Calculated properties

## PdK2F3Br (space group Amm2)
HISS+SOC results
calculated minimum direct energy gap: 3.551 eV

## MnCu2SiS4 (space group I-42m), neutral Cu-on-Si antisite defect, calculated in a cell of 32 atoms
PBEsol+DMFT results
largest screened d-shell local moment in the paramagnetic phase: 4.734 μB
instantaneous d-shell moment (maximum over sites): 4.764 μB

## Co-Ni-Cu-Al compound CoNiCu3Al5 (space group P4mm)
r²SCAN+rVV10 results
ΔE_f: -0.39 eV/atom

## SC16 gallium(III) arsenide, Sn substituting for Ga, 1 out of 32
SevenNet-0 (machine-learned potential) results
substitution energy: 0.28 eV

## InGaAl3Sb5 (space group R3m), As substituting for Sb (site 3 of 5), 1 in 20
r²SCAN results
lattice parameter a: 4.398 Å
c-axis length: 53.87 Å
average distance from the impurity site to the 4 nearest atoms: 2.545 Å
volume change per atom: -1.202 %

## Sb2AsS2 (space group C2/m), Mn substituting for Sb (3-fold site), 1 out of 12
r²SCAN+rVV10 results
net magnetic moment of the simulation cell (spin only): 4 μB
maximum local spin moment: 4.168 μB

## ordered Cd0.25Zn0.75S0.5Te0.5 (space group Pm), neutral Te-on-Zn antisite defect (site 3 of 3), 32-site supercell, all Δμ = 0 relative to the elemental phases
GGA-PBEsol results
formation energy: 2.76 eV

## Ti-Co compound Ti5Co (space group P6_3/mmc), (10-10)-oriented surface, 4.7 Å thick
SevenNet-l3i5 (machine-learned potential) results
surface energy σ: 1.16 J/m²

## hafnium titanium niobium telluride (HfTiNbTe6) (space group Cm)
rVV10 results
mean atomic volume: 29.7 Å³/atom

## K3Pb2Cl8 (space group P-1)
PET-MAD-S 1.6 (machine-learned potential) results
mean atomic volume: 38.2 Å³/atom

## avogadrite (potassium fluoroborate) (space group Pnma), (1 0 0)-oriented surface, 13.0 Å thick
GGA-PBEsol results
conduction band minimum below the vacuum level: 0.71 eV

## Ta3V4Sn (space group P4/mmm), neutral Sn-on-V antisite, 32-atom cell
GGA-PBEsol results
DOS near E_F (about ±0.4 eV): 1.100 states/eV per atom